First-principles data

rock-salt-structured CaO with Ca-site Zn substitution (8 in 16 f.u.), space group P1, single quasi-random configuration, relaxed stress-free cell
functional: r2SCAN+rVV10
remark: not checked against measurements
average Zn–ligand bond length: 2.118 angstrom
shortest Zn bond length: 1.972 angstrom
Zn effective coordination number: 4.8
largest deviation of Zn from its ideal lattice site: 0.30 angstrom
average Ca–ligand bond length: 2.325 angstrom
shortest Ca bond length: 2.186 angstrom